First-principles data

When an interstitial N2 molecule in a-GaZnO with Ga:Zn = 1:5 (void-adjacent site where it sits as molecular N2 in charge state 0, one N bonded to Zn at 2.44 Å and the other to no metal, E_F at the CBM, relative to N2 gas) is calculated with r²SCAN (remark: a learned potential made the glass; not checked against measurements; without dispersion; one site in one model), the E_f (q = 0) is 0.69 eV.
We ran r2SCAN+rVV10//rev-vdW-DF2 on adsorbed PF2O on Pt(111) (remark: the same calculation in rev-vdW-DF2 missed its lab check) and found that its formation energy with H2O(g), PH3(g), HF(g) and H2(g) as reference species is -3.14 eV.
When TiN(100) slab, N/Ti-terminated, with adsorbed atomic H is calculated with RPBE//rev-vdW-DF2 (remark: the same calculation in rev-vdW-DF2 missed its lab check), the formation energy relative to H2(g) is 0.31 eV.
When adsorbed CHCCHCHC on Ir(111) is calculated with rev-vdW-DF2 (remark: this method missed its lab check), the ΔE_f [CH4(g)/H2(g) reference] is 4.63 eV.
When Ru(cyclo[C(CH2)CHCHCHCH])/Ru(0001) is calculated with rev-vdW-DF2 (remark: this method missed its lab check), the energy of formation from Ru(s), CH4(g) and H2(g) is 5.87 eV.
We ran r²SCAN on interstitial hydrogen near the Si3N4/Si(001) heterointerface (1.3 Å into the amorphous Si3N4 from interface 2, bonded to 1 N at charge +1, bonded to 1 Si at charge -1, Fermi level at the VBM of Si, against H2 molecules) (remark: one site in one model; a lower state of another sort isn't counted; the defect moves or rebonds away from this site; not checked against measurements) and found that its E_f (q = 0) is 1.49 eV.
When interstitial O in amorphous In-Ga-Zn oxide (In:Ga:Zn = 2:1:2) (at a site where it rests at charge 0 as a peroxide ion, with O bonded to Zn at 1.99 Å, Zn at 2.05 Å, and O bonded to Ga at 2.10 Å, In at 2.24 Å, Zn at 2.25 Å, Fermi level at the conduction band minimum, against ½O2) is calculated with HSE06 (remark: a learned potential made the glass; not checked against measurements, and a related check on crystals missed; a single hole may be bound too weakly; one site in one model), the E_f (q = -1) is 0.68 eV.
When AlFI/RhAl(110) with mixed Al/Rh termination is calculated with optB88-vdW//rev-vdW-DF2 (remark: the same calculation in rev-vdW-DF2 missed its lab check; a pose with a barely broken bond is lower; some starts fell apart, so it may be short-lived), the formation energy relative to Al(s), HF(g), HI(g) and H2(g) is -4.39 eV.
When Mo(N(CH3)2)4(NH2) adsorbed on Mo/N-terminated β-Mo2N(001) is calculated with RPBE//rev-vdW-DF2 (remark: the same calculation in rev-vdW-DF2 missed its lab check), the formation energy relative to Mo(s), CH4(g), NH3(g) and H2(g) is 10.03 eV.
When interstitial O in amorphous In-Ga-Zn-O with an In:Ga:Zn atomic ratio of 4:2:3 (at a site where it rests at charge 0 as a peroxide ion, with O bonded to Ga at 1.96 Å, In at 2.19 Å, and O bonded to In at 2.09 Å, Zn at 2.19 Å, In at 2.64 Å, Fermi level at the conduction band minimum, against ½O2) is calculated with HSE06 (relaxed in HSE06) (remark: a learned potential made the glass; not checked against measurements, and a related check on crystals missed; one site in one model), the E_f (q = 0) is 1.22 eV.
We ran RPBE//rev-vdW-DF2 on Rh(cyclo[CH2CH2CHCHCH2CHCHCH]) adsorbed on Rh(111) precovered with 4.0 N per nm² (simulation cell of 1.01 nm² in the surface plane) (remark: the same calculation in rev-vdW-DF2 missed its lab check on clean surfaces) and found that its energy of formation from Rh(s), CH4(g) and H2(g) is 9.70 eV and its ΔE_ads relative to the clean surface (positive = weaker adsorption) is 0.09 eV.
When one added water molecule (whole or as two hydroxyls) in amorphous In-Ga-Zn oxide (In:Ga:Zn = 3:1:1) (at a site beside a void where it rests at charge 0 as two hydroxyls, with O bonded to Zn at 2.05 Å, In at 2.10 Å, In at 2.53 Å, and O bonded to In at 2.19 Å, In at 2.22 Å, In at 2.33 Å, Fermi level at the conduction band minimum, against water vapour) is calculated with r²SCAN (remark: a learned potential made the glass; not checked against measurements, and a related check on crystals missed; without dispersion; one site in one model), the E_f (q = 0) is -0.99 eV.
We ran HSE06 on interstitial O in amorphous In-Ga-Zn-O with an In:Ga:Zn atomic ratio of 1:4:1 (at a site where it rests at charge 0 as a peroxide ion, with O bonded to Ga at 1.96 Å, In at 2.28 Å, and O bonded to Ga at 1.97 Å, Ga at 2.11 Å, Fermi level at the conduction band minimum, against ½O2) (remark: a learned potential made the glass; not checked against measurements, and a related check on crystals missed; one site in one model) and found that its E_f (q = 0) is 0.78 eV and its E_f (q = -2) is -1.26 eV.
When SiCl/NiSi(111) with mixed Ni/Si termination is calculated with RPBE//rev-vdW-DF2 (remark: the same calculation in rev-vdW-DF2 missed its lab check), the E_form (ref. SiH4(g), HCl(g), H2(g)) is -1.41 eV.
When fluorine substituting for oxygen in amorphous In2O3 (E_F = E_C, relative to ½F2 and ½O2, O site with In neighbors at 2.15, 2.17, 2.20 and 2.33 Å in the pristine host) is calculated with HSE06 (remark: a learned potential made the glass; not checked against measurements; one site in one model), the E_f (q = +1) is -1.15 eV.
We ran RPBE//rev-vdW-DF2 on adsorbed CH3CO on W(110) (remark: the same calculation in rev-vdW-DF2 missed its lab check) and found that its E_form (ref. CH4(g), H2O(g), H2(g)) is 1.44 eV.
When cyclo-[C(CCH2)CCHCHCH] on Si-terminated NiSi2(111) is calculated with optB88-vdW//rev-vdW-DF2 (remark: the same calculation in rev-vdW-DF2 missed its lab check), the ΔE_f [CH4(g)/H2(g) reference] is 8.35 eV.
We ran r2SCAN+rVV10//rev-vdW-DF2 on TaNCl4 adsorbed on N-terminated ε-TaN(10-11) (remark: the same calculation in rev-vdW-DF2 missed its lab check; some starts fell apart, so it may be short-lived) and found that its formation energy relative to Ta(s), HCl(g), NH3(g) and H2(g) is -7.64 eV.
We ran DD-PBE0 on chlorine incorporated in place of oxygen in a low-density amorphous InGaZnO4 network (mass density 4.75 g/cm³) (site-averaged, E_F at the CBM, relative to ½Cl2 and ½O2) (remark: a learned potential made the glass; not checked against measurements; some of its traps are shallow in r2SCAN, and may ionise in a larger cell) and found that its E_f (q = -1) is 1.17 eV.
We ran DD-PBE0 on interstitial O in amorphous Ga-Zn oxide (Ga:Zn = 5:1) (at a site where it rests at charge 0 as a peroxide ion, with O bonded to Ga at 1.90 Å, and O bonded to Ga at 1.92 Å, Ga at 2.01 Å, Fermi level at the conduction band minimum, against ½O2) (remark: a learned potential made the glass; not checked against measurements, and a related check on crystals missed; a single hole may be bound too weakly; one site in one model) and found that its E_f (q = -1) is -0.45 eV.
We ran rev-vdW-DF2 on MoO adsorbed on the Si-terminated (112) surface of tetragonal MoSi2 precovered with Si at 16.9 nm⁻² (simulation cell of 1.24 nm² in the surface plane) (remark: this method missed its lab check on clean surfaces; the surface itself rearranges; the layer rearranges into a lower form than its reference; the layer has a lower arrangement that the search missed) and found that its energy of formation from Mo(s), H2O(g) and H2(g) is -0.32 eV and its ΔE_ads relative to the clean surface (positive = weaker adsorption) is 0.31 eV.
We ran optB88-vdW//rev-vdW-DF2 on CHCC adsorbed on Si-terminated ZrSi2(021) (axes c < a < b) (remark: the same calculation in rev-vdW-DF2 missed its lab check) and found that its ΔE_f [CH4(g)/H2(g) reference] is 3.61 eV.
We ran optB88-vdW//rev-vdW-DF2 on the cyclic adsorbate cyclo[C(CC)CHCHCHCH] on a Mo(110) slab (remark: the same calculation in rev-vdW-DF2 missed its lab check) and found that its ΔE_f [CH4(g)/H2(g) reference] is 5.94 eV.
When a V_O filled by two H in amorphous In-Ga-O, In:Ga = 3:1 (site-averaged, E_F at the CBM, relative to ½O2 and ½H2) is calculated with HSE06 (relaxed in HSE06) (remark: a learned potential made the glass; not checked against measurements), the E_f (q = +2) is 2.22 eV and the E_f (q = 0) is 4.12 eV.
We ran RPBE//rev-vdW-DF2 on adsorbed SiH2Cl on the Si-terminated (111) surface of CoSi2 at a preadsorbed Si coverage of 16.1 atoms nm⁻² (simulation cell of 1.12 nm² in the surface plane) (remark: the same calculation in rev-vdW-DF2 missed its lab check on clean surfaces) and found that its E_form (ref. SiH4(g), HCl(g), H2(g)) is -0.95 eV and its ΔE_ads relative to the clean surface (positive = weaker adsorption) is 0.14 eV.
When interstitial hydrogen near the Si4O5N2/Si(001) heterointerface (0.5 Å into the amorphous Si4O5N2 from interface 1, bonded to 1 Si at charge +1, bonded to 1 Si at charge -1, Fermi level at the VBM of Si, against H2 molecules) is calculated with r²SCAN (remark: one site in one model; includes a wider rearrangement of the stack; not converged with the cell's size; not checked against measurements), the E_f (q = -1) is 0.62 eV.
We ran r2SCAN+rVV10//rev-vdW-DF2 on N atom adsorbed on the Ni(111) surface (remark: the same calculation in rev-vdW-DF2 missed its lab check) and found that its ΔE_f [NH3(g)/H2(g) reference] is 0.75 eV.
When interstitial F in amorphous In-Zn oxide (In:Zn = 1:2) (at a site where it rests at charge -1 as a fluoride ion, with F bonded to Zn at 2.19 Å, In at 2.29 Å, Zn at 2.37 Å, In at 2.50 Å, In at 2.56 Å, Fermi level at the conduction band minimum, against ½F2) is calculated with HSE06 (remark: a learned potential made the glass; not checked against measurements; one site in one model), the E_f (q = -1) is -2.86 eV.
When near-interface Ga_Al in an a-Al2O3/a-InGaZnO4 stack (5.1 Å into the amorphous Al2O3 from interface 1, at a site bonded to 5 O, Fermi level at the VBM of amorphous InGaZnO4, against α-Ga and fcc Al) is calculated with HISS (remark: one site in one model; a hybrid's energy for a metal is a doubtful reference; not checked against measurements), the E_f (q = 0) is 3.35 eV.
When an N vacancy near the interface of Si3N4 deposited on the polar faces of Al0.25Ga0.75N (Si3N4/Al0.25Ga0.75N interface #2 (N-polar, (000-1)), 2.3 Å on the amorphous Si3N4 side, bonded to 3 Si, E_F at the valence-band top of Al0.25Ga0.75N, N2 molecules as reference) is calculated with r²SCAN (remark: one site in one model; a nearby site is lower; a lower state of another sort isn't counted; the defect moves or rebonds away from this site; not checked against measurements), the E_f (q = +1) is 0.72 eV and the E_f (q = 0) is 3.16 eV.
When one added water molecule (whole or as two hydroxyls) in amorphous In-Ga oxide (In:Ga = 1:5) (at a site beside a void where it rests at charge 0 as two hydroxyls, with O bonded to Ga at 1.89 Å, In at 2.20 Å, Ga at 2.26 Å, and O bonded to Ga at 1.93 Å, Ga at 1.94 Å, Fermi level at the conduction band minimum, against water vapour) is calculated with HISS (remark: a learned potential made the glass; not checked against measurements, and a related check on crystals missed; without dispersion; one site in one model), the E_f (q = 0) is -0.82 eV.
When CH3C(C)C(CH)CH3 adsorption on Ru/Si-terminated CsCl-type RuSi(110) is calculated with r2SCAN+rVV10//rev-vdW-DF2 (remark: the same calculation in rev-vdW-DF2 missed its lab check), the ΔE_f [CH4(g)/H2(g) reference] is 6.54 eV.